[r2SCAN+rVV10] YFe2Br (P-3m1): E_f = -0.7 eV/atom